Computed values

| formula | symmetry | method | atomic volume [A^3/atom] |
|---|---|---|---|
| CoNiSi₂P₂ | R3m, rhombohedral | DFT (LDA) | 12.6 |